baddeleyite-type HfO2, nitrogen interstitial adjacent to a tin atom occupying a hafnium lattice site, C1-symmetric defect with net charge +3; r²SCAN (remark: the structure may be metastable in r2SCAN); mean distance from N to 3 O neighbours (for the defect's N, 96-site cell, one k-point): 1.416 Å; net spin moment: 0 μB
theta-Al2O3, aluminum monovacancy adjacent to a nitrogen atom occupying an oxygen lattice site, defect charge +3, O site with coordination number 3, local symmetry Cs; HSE06 at r2SCAN's lattice; mean distance from N to 3 O neighbours (for the defect's N): 1.320 Å